Within r²SCAN+rVV10, Sb substituting for S in Hf3SSe3Te2 (P3m1) (1 in 4) is found to have a DOS near E_F (about ±0.4 eV) of 0.196 states/eV per atom.

A neutral S interstitial in InCoTiS3 (P21/m) (36-atom cell) was studied in r2SCAN, where its DOS near E_F (about ±0.4 eV) equals 0.303 states/eV per atom, its electron spin polarization in an energy window around E_F equals -23.76 %, its total magnetization of the cell equals 9.641 μB and its maximum local spin moment equals 1.762 μB.

A neutral S interstitial in Zr3TaS8 (R-3m) (24-atom cell) was studied in optB88-vdW, where its DOS near E_F (about ±0.4 eV) equals 0.339 states/eV per atom.

Within r2SCAN, a carbon-for-nitrogen substitution (site 7 of 8) in Hf6ZrNbN8 (P3m1) (12.5% C doping) is found to have a DOS near E_F (about ±0.4 eV) of 0.242 states/eV per atom.

Within BEEF-vdW, LaY3Po4 (Pm-3m) is found to have a DOS near E_F (about ±0.4 eV) of 0.811 states/eV per atom.

Within HSE12s, Ta3Cr (P4/mmm) is found to have a DOS near E_F (about ±0.4 eV) of 0.953 states/eV per atom.

Ni5In3 (Cmmm) was studied in HSE03 (remark: doubtful: the average over energy may be far from the value at the Fermi level itself, and can even change the other way), where its DOS near E_F (about ±0.4 eV) equals 0.412 states/eV per atom.

Sc3Al5Ir4Co2Ni2 (Pm) was studied in HSE06, where its DOS near E_F (about ±0.4 eV) equals 0.233 states/eV per atom, its electron spin polarization in an energy window around E_F equals 31.76 % and its maximum local spin moment equals 1.616 μB.

Within optB88-vdW, CsLiHgF6 (P312) (remark: doubtful: the cells may differ in a second way, such as a distortion that only some of them made, so their differences needn't come from the stated change) is found to have a DOS near E_F (about ±0.4 eV) of 0.602 states/eV per atom.

A cadmium-for-cobalt substitution in Heusler NbCo2Al (6.25% Cd doping) was studied in GAM, where its DOS near E_F (about ±0.4 eV) equals 0.429 states/eV per atom, its electron spin polarization in an energy window around E_F equals 9.75 %, its total magnetization of the cell equals 15.01 μB and its maximum local spin moment equals 1.257 μB.

A neutral calcium monovacancy in CaLa2Zn3 (P4/mmm) (24-site supercell) was studied in PBEsol, where its DOS near E_F (about ±0.4 eV) equals 0.841 states/eV per atom.

La3YIn4 (P4/mmm) was studied in PBEsol, where its DOS near E_F (about ±0.4 eV) equals 0.713 states/eV per atom.

Si substituting for Bi in Ag2SnBiTe4 (P2/m) (1 in 4) was studied in PBEsol (remark: doubtful), where its DOS near E_F (about ±0.4 eV) equals 0.360 states/eV per atom.

A platinum-for-cobalt substitution in Co2HfSi2 (I4/mmm) (1 of 10 replaced) was studied in LDA, where its DOS near E_F (about ±0.4 eV) equals 0.566 states/eV per atom.

A magnesium-for-titanium substitution in D022 titanium trialuminide (I4/mmm) (20% Mg doping) was studied in r2SCAN, where its DOS near E_F (about ±0.4 eV) equals 0.368 states/eV per atom.

A hafnium-for-yttrium substitution in YNiIn (P31m) (1 of 9 replaced) was studied in r2SCAN, where its DOS near E_F (about ±0.4 eV) equals 0.658 states/eV per atom.